- elementary step TiBr4* + * → TiBr3* + Br* on C54-TiSi2(111) with Si termination: rev-vdW-DF2 length of the breaking Ti-Br bond in the transition state 3.61 Å, magnitude of the imaginary frequency at the transition state in the rigid-slab approximation 22 cm-1, net QTAIM charge on the adsorbate in the transition state -0.65 e, ZPE difference between transition state and initial state -0.01 eV
- TiBr4* -> TiBr3* + Br* on γ-TiAl(110) with Al termination: rev-vdW-DF2 length of the breaking Ti-Br bond in the transition state 4.35 Å, magnitude of the imaginary frequency at the transition state in the rigid-slab approximation 23 cm-1, net QTAIM charge on the adsorbate in the transition state -1.65 e, ZPE difference between transition state and initial state -0.01 eV